Calculated properties

cubic NbPt [Pm-3m]; HSE06 (remark: doubtful: it includes the strain energy of another functional's geometry); energy relative to the Pmma phase 435.0 meV atom⁻¹
trigonal HfZr3Ti3Al [P3m1]; PET-OMAD-S (machine-learned potential); formation energy per atom -0.1 eV atom⁻¹
monoclinic In3GaP3Bi [Cm]; r2SCAN; formation energy per atom -0.2 eV atom⁻¹
rhombohedral Nb4Mo2Co7 [R3m], +3.6% (0001) biaxial strain; PBEsol; magnetic moment 0.2 Bohr magnetons per atom